Al8P2As3Sb3 [Cm] by HSE06 hybrid DFT → calculated largest eigenvalue gap in the neighborhood of the Fermi level 1.443 eV, calculated HOMO-LUMO gap 1.443 eV
Sr2Sn3O8 [C2/m], S substituting for O (site 2 of 3), 1 in 16 by r2SCAN meta-GGA → cell length a 12.21 Å, unit-cell parameter b 6.539 Å, c 5.417 Å, mean distance between the dopant and its 2 nearest neighbours 2.467 Å, relative variation of the volume per atom 2.864 %
ordered MoS0.5Se1.5 [P3m1, #156], arsenic on the selenium site (AsSe) (site 2 of 3), doped with 16.7% arsenic by DFT-LDA → calculated HOMO-LUMO gap 0.000 eV
CrGa4 [R-3m], Co substituting for Cr, 1 in 5 by HSE06 hybrid DFT → DOS within ~0.4 eV of E_F 0.217 states/eV per atom
WTlOBr4 [C2/m], neutral Br vacancy (site 2 of 2), 28-atom cell by rVV10 (remark: doubtful: the cell isn't fully relaxed) → DOS within ~0.4 eV of E_F 0.611 states/eV per atom
Sb2SSe2 [C2/m, #12] by r2SCAN+D3(BJ) → mean atomic volume 26.0 Å³ per atom
5H-AlCaSi by r2SCAN meta-GGA → DOS within ~0.4 eV of E_F 0.320 states/eV per atom
Nb10Ge7(10-11) surface [P-31m, #162], d_slab = 8.4 Å by HSE06 hybrid DFT (remark: doubtful: it includes the strain energy of another functional's geometry) → surface energy per unit area 1.98 J m⁻²
MnFePd3Ni3 [P4mm], Zn substituting for Mn, 1 in 4 by PET-OMat-S (machine-learned potential) → energy of substitution -0.29 eV
Bi2Na [Fd-3m, #227], potassium on the sodium site (KNa), doped with 6.25% potassium by AM05 (remark: doubtful) → DOS within ~0.4 eV of E_F 0.308 states/eV per atom
TiCo2Ga [Fm-3m], Zr substituting for Ti, 1 in 8 by DFT (PBEsol) → energy of substitution 0.52 eV
MgRb2Cl2I2 [I4/mmm, #139] by DFT (PBEsol) → second-order elastic constant C13 7.13 GPa, second-order elastic constant C33 28.30 GPa, second-order elastic constant C44 3.55 GPa, ν_VRH 0.300, polycrystalline longitudinal sound velocity 2.757 km/s, transverse acoustic velocity v_T in polycrystalline form 1.473 km/s
CdAgCuGeS2Se2 [C2, #5] by HSE06 hybrid DFT → calculated energy gap 1.18 eV
RuIn3 [P42/mnm], (100) surface, 14.0 Å film by vdW-DF2 (remark: doubtful: it includes the strain energy of another functional's geometry) → surface energy per unit area 0.97 J m⁻²
Al5Pd2Zr, film, in (100) orientation,, about 10 Å thick, orientation given in the ordered crystal's axes, with cadmium in place of the outermost aluminum by DFT (PBEsol) → average distance from each atom to its closest neighbor 2.617 Å, vertical height h between the lowest and highest atoms 9.047 Å, first-neighbor distance from a substitutional site to the film's host atoms 2.690 Å
RuMg2H6 [Fm-3m, #225] by PET-MAD-S 1.6 (machine-learned potential) → mean atomic volume 8.0 Å³ per atom
ScSbTe(100) surface [Pnma, #62], d_slab = 15.0 Å by BEEF-vdW (remark: doubtful: it includes the strain energy of another functional's geometry) → surface energy per unit area 0.83 J m⁻²
β-dichromium nitride, boron on the nitrogen site (BN) (site 1 of 2), doped with 11.1% boron by r2SCAN meta-GGA (remark: doubtful) → DOS within ~0.4 eV of E_F 0.622 states/eV per atom, DOS spin polarization near E_F -27.34 %, net spin magnetic moment per cell 6.421 μB, largest single-site spin moment (m_max) 2.366 μB
In3Cu8Mg [P3m1, #156], germanium on the indium site (GeIn) (next to 12 Cu, 3 In and 1 Mg), 1 out of 9 by HSE06 hybrid DFT → energy of substitution 0.60 eV
Tl2HSBr, film, in (100) orientation,, about 12 Å thick, orientation given in the ordered crystal's axes, with indium in place of the outermost thallium by r2SCAN meta-GGA → ionization potential 4.92 eV
ordered MoS1.5Te0.5 [Pmm2, #25], neutral molybdenum vacancy (VMo) (site 4 of 4), cell size N_atoms = 24 by DD-RSH-CAM (remark: doubtful: the k-points may have missed a band edge, or a crossing of bands) → calculated HOMO-LUMO gap 0.191 eV
SrZn2Sn2 [P21/m] by PET-OMat-S (machine-learned potential) → ΔH_f -0.37 eV atom⁻¹
Ga6Zn3Au5Ag [P31m, #157], middle dopant–dopant configuration by r2SCAN+SOC (remark: doubtful: it includes the strain energy of another functional's geometry) → defect pairing energy (negative when pairing is favourable) -0.021 eV
GaCo3Sc2 [P63/mmc, #194] by r2SCAN meta-GGA (remark: doubtful: the cells may be in different spin or electronic states, so their differences needn't come from the stated change) → ΔH_f -0.33 eV atom⁻¹
orthorhombic CaGe2O5 by DFT (PBEsol) → ΔH_f -2.22 eV atom⁻¹
SrPt3Si2 [P63/mmc], neutral O interstitial, 36-atom cell by r2SCAN meta-GGA (remark: doubtful) → DOS within ~0.4 eV of E_F 0.403 states/eV per atom
MnBaP2S8(10-10) surface [P-3, #147], d_slab = 10.0 Å by HSEsol → ionization potential 6.52 eV
Al2CuPt3(110) surface [P4/mmm, #123], d_slab = 6.0 Å by DFT (PBEsol) (remark: doubtful) → DOS within ~0.2 eV of E_F 0.479 states/eV per atom
MoRh2Al [P4/mmm] by MACE-MPA-0 (machine-learned potential) → ΔH_f -0.61 eV atom⁻¹
Ni3SrGe2(10-10) surface [P63/mmc, #194], d_slab = 10.4 Å by HSE06 hybrid DFT (remark: doubtful: it includes the strain energy of another functional's geometry) → surface energy per unit area 1.62 J m⁻²
InPdPtY [F-43m, #216], copper on the platinum site (CuPt), 1 out of 8 by r2SCAN meta-GGA → cell length a 6.748 Å, mean distance between the dopant and its 8 nearest neighbours 2.909 Å, relative variation of the volume per atom -0.246 %
ZnCd7S5Se3 [P3m1, #156], iodine on the selenium site (ISe) (site 1 of 3), 1 out of 9 by r2SCAN+D4 → energy of substitution 1.30 eV